Within r²SCAN, orthorhombic CaAl₂SiC₃ (Pnma) is found to have a volume of 12.2 Å³/atom.
Within r²SCAN, orthorhombic titanium manganese silicide (TiMnSi₄) (F222) is found to have a net magnetic moment μ of 0.00 μB per atom.
Within r²SCAN, rhombohedral aluminum boride (Al₆B) (R3̄m) is found to have a volume of 14.6 Å³/atom.
GeV2S7 (P1) was studied in r2SCAN+rVV10, where its E_hull (compound itself excluded from the hull) equals 67 meV atom⁻¹ and its cohesive energy E_c equals 4.24 eV/atom.
Within r²SCAN, orthorhombic Zr₂GeO₂ (Pmma) is found to have a ρ of 5.83 g/cc, an E_hull (compound itself excluded from the hull) of 60 meV atom⁻¹, a cohesive energy E_c of 6.72 eV/atom and a density of states at the Fermi energy of 0.16 per eV per atom.
A (310)-oriented surface of tetragonal cobalt silicide (Co₃Si) (I4̄) was studied in r²SCAN, where its surface energy γ equals 2.15 J m⁻².
Within r²SCAN, tetragonal copper gold cadmium oxide (CuAuCdO) (P4mm) is found to have a ΔH_f of -0.41 eV/atom.
Within r²SCAN, orthorhombic V₂FeIr intermetallic (Pccm) is found to have a ρ of 10.96 g/cc, an E_hull (compound itself excluded from the hull) of 29 meV atom⁻¹, a cohesive energy E_c of 5.69 eV/atom and a density of states at the Fermi energy of 0.60 per eV per atom.
Within r2SCAN+rVV10, monoclinic manganese rhodium antimonide (MnRh₃Sb₄) (C2/c) is found to have a ΔH_f of -0.45 eV/atom.
Within HSE06, orthorhombic LaSbO₃ (Pnma) is found to have a computed E_g (direct) of 0.94 eV, a ρ of 6.55 g/cc and an E_hull (compound itself excluded from the hull) of 353 meV atom⁻¹.
Within r²SCAN, tetragonal lanthanum manganese iridium nitride (La₂MnIrN₄) (I4₁/a) is found to have a ρ of 8.35 g/cc, an E_hull (compound itself excluded from the hull) of 32 meV atom⁻¹, a cohesive energy E_c of 5.65 eV/atom and a density of states at the Fermi energy of 0.09 per eV per atom.
triclinic praseodymium europium titanium oxide (PrEuTiO₄) (P1̄) was studied in r2SCAN+U (remark: 4f moments left out), where its maximum on-site magnetic moment equals 6.69 μ_B, its μ_0M equals 0.00 T and its energy of the lowest non-ferromagnetic order relative to the ferromagnetic state equals -8 meV per magnetic atom.
As measured, NiFe2O4 (spinel, Fd-3m) has a density of 5.38 g/cm³ (298 K). Within r2SCAN+U, NiFe2O4 (Ima2) is found to have a ρ of 5.29 g/cc and an E_hull (compound itself excluded from the hull) of 24 meV atom⁻¹.
Within r2SCAN+rVV10, orthorhombic CaPbSnGeTe₄ (Pmmm) is found to have a net magnetic moment μ of 0.00 μB per atom.
A (0001)-oriented surface of trigonal manganese chromium vanadium telluride (MnCr₂VTe₆) (P3̄1m) was studied in r²SCAN, where its workfunction equals 4.32 eV.
monoclinic LiAgZr₂N₂S₂ (Pm) was studied in r²SCAN, where its computed E_g (direct) equals 2.12 eV.
Cs2PtI6 (Fm-3m) was studied in r2SCAN+rVV10, where its ρ equals 5.58 g/cc, its E_hull (compound itself excluded from the hull) equals -77 meV atom⁻¹ and its cohesive energy E_c equals 2.79 eV/atom.
Within r²SCAN, orthorhombic Cs₃₅Au₃₆ intermetallic (Pmm2) is found to have a centroid of the occupied gold d states of -3.68 eV.
Within r2SCAN+rVV10, tetragonal Fe₄CoNiPd₂Al₈ (P4/mmm) is found to have a ΔH_f of -0.47 eV/atom.
GaAsSe (Pbam) was studied in r²SCAN, where its net magnetic moment μ equals 0.00 μB per atom.
TmY3Se3S3 (I213) was studied in r²SCAN, where its ΔH_f equals -2.28 eV/atom.
monoclinic yttrium iron copper germanide (YFeCuGe₂) (P2₁/m) was studied in PBEsol, where its shear modulus μ equals 61 GPa and its Young's modulus of elasticity equals 157 GPa.
Within r2SCAN+U+rVV10, Mn2CrSbS6 (C2/c) is found to have a volume of 20.6 Å³/atom.
Within r²SCAN, triclinic indium oxide (In₃O₅) (P1̄) is found to have a ρ of 6.42 g/cc, an E_hull (compound itself excluded from the hull) of 116 meV atom⁻¹ and a cohesive energy E_c of 4.30 eV/atom.